According to PBEsol on HSE06 geometries, a C-on-O substitution (C_{O}) in m-ZrO2 (charge +3, spin 1/2, on the O site with 3 Zr at a mean 2.09 Å, about C1 symmetry, nucleus: Zr with 6 O at 2.03 to 2.32 Å and 1 C at 2.48 Å, 2.48 Å from the atom with the most spin) has a ⁹¹Zr nuclear quadrupole coupling constant (NQCC) of -32.2 MHz and a site spin magnetisation (Voronoi-cell integration) of 0.068 electrons.
According to DD-PBE0 on HSE06 geometries, Al on Hf's site next to a vacancy of O in HfZrO4 (Pc) (polar orthorhombic phase, Hf and Zr in alternate (001) planes, charge +2, spin 1/2, on the O site with 2 Hf and 2 Zr at a mean 2.19 Å, about C1 symmetry, nucleus: Zr with 6 O at 2.01 to 2.23 Å, 3.22 Å from the atom with the most spin) has a ⁹¹Zr nuclear quadrupole coupling constant (NQCC) of -63.7 MHz and a site spin magnetisation (Voronoi-cell integration) of -0.005 electrons.
According to PBEsol on HSE06 geometries, a Si vacancy (V_{Si}) in zircon (ZrSiO4) (charge -3, spin 1/2, about Cs symmetry, nucleus: Zr with 8 O at 1.98 to 2.41 Å, 2.15 Å from the atom with the most spin) (remark: this charge is never the stable one) has a ⁹¹Zr nuclear quadrupole coupling constant (NQCC) of 15.5 MHz and a site spin magnetisation (Voronoi-cell integration) of -0.007 electrons.